First-principles data

Calculations on a free-standing (111) film of 6 cation layers cut from monoclinic (P21/c) ZrO2 (bare, doped with 1 Al for Zr and 1 interstitial H per 49 Å² cell, dopants in the outermost cation layer) with one-shot HSE06 on r²SCAN+rVV10 orbitals and geometries (remark: not checked against measurements; includes a lasting rearrangement of the host) yield an Al solution energy with α-Al2O3 and H2O as reactants and monoclinic ZrO2 as product of 0.059 eV per Al. Calculations on a vacuum-separated HfO2 (-111) slab containing 6 cation layers and constructed from the monoclinic structure (space group P21/c) (with 2 H2O taken up on each face, doped with 1 Al for Hf and 1 interstitial H per 44 Å² cell, dopants in the middle layers) with r²SCAN+rVV10 (remark: not checked against measurements) yield an Al solution energy with α-Al2O3 and H2O as reactants and monoclinic HfO2 as product of 1.076 eV per Al.